Calculated properties

When monoclinic HfZrGe2O8 [#8] is calculated with SevenNet-0+D3(BJ) (machine-learned potential), the formation energy is -2.56 eV/atom.
When rhombohedral CdAlPSe [#160] is calculated with PBEsol, the static dielectric constant is 10.8.